Calculated properties

Crystal, System, Theory, Remark, Result
clean 2×1-reconstructed Si(001) surface containing rebonded SB steps, "reaction PH3(g) → PH2* + H* (dissociative adsorption) at the two atoms of the upper terrace's last dimer (bare Si and bare Si), 4.73 nm² cell", transition-state theory on r2SCAN+rVV10, "this method missed its lab check on barriers; a bare dimer is flat rather than buckled in some state; the steps were kept buckled, though a level form with spins is lower in some methods", "lg(k/s⁻¹), adsorbed state → TS, at 1000 °C 9.3"
α-cristobalite SiO2(101) with 4.9 single Si-OH groups per nm², "reaction O-GaMe2* + H2O + H2O → O-GaMe(OH)* + CH4 + H2O (co-reactant's ligand exchange; following O-H* + GaMe3 → O-GaMe2* + CH4; the grafted Ga is bonded to one O and one OH of the surface), 1.63 nm² cell", transition-state theory on r2SCAN+rVV10, this method missed its lab check on barriers, "lg(k/s⁻¹), adsorbed state → TS, at 100 °C -1.5; lg(k/s⁻¹), adsorbed state → TS, at 200 °C 1.5; lg(k/s⁻¹), adsorbed state → TS, at 300 °C 3.4; lg(k/s⁻¹), adsorbed state → TS, at 400 °C 4.8"